First-principles data

* GaRhTaO6 in P4_2nm, tetragonal: r²SCAN electron DOS mass m_de 11 m_0, conduction band effective density of states N_c at 300 K 8.9e+20 cm⁻³, spacing of the two lowest conduction bands in the spin channel of the CBM 0.00 eV, effective mass of holes 3.1 m_0, effective hole mass for density of states calculations 4.2 m_0, effective DOS N_v (T = 300 K) 2.1e+20 cm⁻³
* ordered KZnAs0.5P0.5 in P-6m2, hexagonal: r²SCAN+rVV10 electron DOS mass m_de 0.15 m_0, conduction band effective density of states N_c at 300 K 1.4e+18 cm⁻³, energy offset of the second conduction band from the first 0.57 eV, effective mass of holes 0.43 m_0, effective hole mass for density of states calculations 1.5 m_0, effective DOS N_v (T = 300 K) 4.6e+19 cm⁻³
* ZnVP2O7 in P-1, triclinic: r²SCAN+U electron DOS mass m_de 0.56 m_0, conduction band effective density of states N_c at 300 K 1.1e+19 cm⁻³, spacing of the two lowest conduction bands in the spin channel of the CBM 1.63 eV, effective hole mass for density of states calculations 34 m_0, effective DOS N_v (T = 300 K) 4.9e+21 cm⁻³, separation of the two highest valence bands in the VBM spin channel 0.03 eV
* Ba2PbWO6 in C2/m, monoclinic: r²SCAN electron DOS mass m_de 0.89 m_0, conduction band effective density of states N_c at 300 K 2.1e+19 cm⁻³, energy offset of the second conduction band from the first 0.15 eV, effective mass of holes 0.49 m_0, effective hole mass for density of states calculations 0.96 m_0, effective DOS N_v (T = 300 K) 2.3e+19 cm⁻³